Calculated properties

- Fm-3m K2PtCl6(110)/Fd-3m Si(110) heterostructure, lattice match 2: r2SCAN+rVV10 with HSE06 band edges valence-band offset (film minus the substrate) -1.72 eV, conduction-band offset (film minus the substrate) 0.0855 eV